Task: estimate the r2SCAN result for Si on Hf's site in HfO2 in Pca21 (net spin 0 μB at charge 0 and 1 μB at charge -1, in a metastable form at charge 0).
Answer: ΔQ (0/-1) 4.99 amu^½ Å and ΔR_max between charge states 0 and -1 0.44 Å

Q: What does r²SCAN+rVV10 give for the band of the symmetric C-H stretch of CH2 bonded to C and Zn (mixed with the antisymmetric C-H stretch of CH3 bonded to C; one mode per cell) at the reacting site after the step ZnEt2 → ZnEt* + Et* on bare Rh(111) (1.0 nm² cell) (remark: the product may have lower forms)?
A: The mean bond length ⟨r⟩ of the stretching bonds is 1.095 Å and the Cartesian interatomic force constant along the bond is 29.6 eV/Å².